Ca4H6BrCl (space group C2/m, monoclinic) was studied in r2SCAN, where its calculated band gap equals 2.14 eV.

Within HSE06, SrNiAuGa (space group R3m) is found to have a calculated band gap of 0.00 eV.

Within LDA, Mg3ScAg4 (space group P4/mmm, tetragonal) is found to have an energy of formation of -0.28 eV per atom.

LaRh3Al2 (space group P6/mmm, hexagonal) (at the lattice parameters of LaAg3Al2) was studied in rev-vdW-DF2 (remark: doubtful), where its density of states within about 0.2 eV of the Fermi level equals 0.779 states/eV per atom.